First-principles data

With ωB97X-D3(BJ), we obtain for gaseous Si2HCl5⁻ (doublet, anion of: pentachlorodisilane) a lowest net atomic charge on Cl from Hirshfeld population analysis of -0.27 e, a most positive chlorine Hirshfeld atomic charge of -0.20 e, a total Hirshfeld charge of the SiH moiety of 0.01 e, a net Hirshfeld charge on the silicon atom carrying no hydrogen atoms of 0.12 e, a lowest integrated spin density on a single Cl atom (Hirshfeld partitioning) of 0.03 and a maximum Hirshfeld spin population ρs(Cl) of 0.12.